DFT results

Calculations on ordered Zr0.5Ti0.5Se2 in #10 (biaxial ε_∥ = +0.5%, (100) plane) with PBE+D3(BJ) yield a longest center-to-vertex distance in the Se coordination polyhedron of 2.667 Å and an out-of-plane strain ε_⊥ for the (100) orientation of -0.257 %.

With PBE+D3(BJ), we obtain for Bi2Se3 in #62 a longest center-to-vertex distance in the Se coordination polyhedron of 3.113 Å.